- orthorhombic Ag2CdGeS2Se2 in Fmm2: PET-OMAD-S (machine-learned potential) (remark: without LO-TO splitting) maximum zone-center phonon frequency (no LO-TO splitting) 337 cm⁻¹
- TiAgCu4 in F-43m: PBEsol enthalpy of formation -0.06 eV per atom
- orthorhombic AuBiOS in Cmme: MACE-MPA-0 (machine-learned potential) enthalpy of formation -0.68 eV per atom
- ZnCo3Al2 in P4/mmm: SCAN DOS near E_F (about ±0.2 eV) 0.296 states/eV per atom
- monoclinic Cs2ZrBr5Cl in Cm: PET-OMAD-S (machine-learned potential) enthalpy of formation -1.84 eV per atom
- NbMo in Fd-3m: PBEsol min. optical phonon freq. at Γ (imag. as negative) 208.8 cm⁻¹, electron-phonon interaction constant lambda 0.311, electron mean free path at 300 K 13.64 nm
- rhombohedral ordered Mg0.8Hg0.2S0.2Te0.8 in R3m: MACE-MPA-0 (machine-learned potential) enthalpy of formation -0.81 eV per atom
- trigonal TaV2SiC4 in P3m1, -1% equibiaxial strain in (10-10): PET-OMat-S (machine-learned potential) atomic volume 11.8 Å3/atom
- hexagonal YAuO2 in P63/mmc: r2SCAN calculated bandgap energy 3.07 eV
- tetragonal La2NiP2 in I4/mmm: r2SCAN atomic volume 24.9 Å3/atom
- tetragonal CaAu2P4 in I4/mmm: PBEsol atomic volume 20.5 Å3/atom
- HfZr2NbN4 in Pmmm: PBEsol (remark: without LO-TO splitting) maximum zone-center phonon frequency (no LO-TO splitting) 562 cm⁻¹
- tetragonal ordered Cs0.5K0.5CaAs in P4mm: PBEsol direction-averaged hole mass m_h (harmonic mean) 0.707 m_0, Hill-averaged shear modulus G_H 9.05 GPa, VRH Young's modulus 23.96 GPa, elastic stiffness c11 46.74 GPa, elastic stiffness c12 6.00 GPa
- Cs2LiScCl6 in P-3m1: PET-OMat-S (machine-learned potential) min. optical phonon freq. at Γ (imag. as negative) 30.57 cm⁻¹
- wurtzite CdS in P63mc, -1% uniaxial strain along [0001]: PBEsol (remark: doubtful) static dielectric constant κ 9.6 [experiment: unstrained CdS (hexagonal, P63mc): static permittivity 8.9 (single crystal)]
- rhombohedral ordered AlP0.6As0.4 in R3m, +2.4% equibiaxial strain in (0001): PBEsol atomic volume 22.2 Å3/atom
- NbZrN in P4/nmm, on the lattice of NbMoN: vdW-DF3-opt2 DOS near E_F (about ±0.2 eV) 0.572 states/eV per atom
- Ba2LuO3F in P4/nmm: SevenNet-l3i5+D3(BJ) (machine-learned potential) atomic volume 18.1 Å3/atom
- rhombohedral BaLaTe2 in R-3m, +2% equibiaxial strain in (0001): HSE06 atomic volume 38.5 Å3/atom
- cubic Sr3PBr3 in Pm-3m: r²SCAN+SOC calculated bandgap energy 1.85 eV
- cubic Fr2TlScCl6 in Fm-3m: PBE0-1/3 (remark: without LO-TO splitting) maximum zone-center phonon frequency (no LO-TO splitting) 291 cm⁻¹
- rhombohedral GdYIr3Ga in R3m: PBEsol elastic stiffness c13 122.6 GPa, elastic stiffness c33 282.4 GPa, elastic stiffness c44 42.63 GPa, max. atomic spin moment m_s 6.973 μ_B, Poisson's ratio (Voigt–Reuss–Hill average) 0.332, polycrystalline longitudinal sound velocity 4.358 km/s
- tetragonal Na2ZnSiS4 in I-4: mBEEF electron effective mass m* 0.35 m_0
- cubic NiSi2 in Fm-3m: r2SCAN resistivity ρ at 300 K 11.5 micro-ohm cm [experiment: resistivity 50 μΩ cm]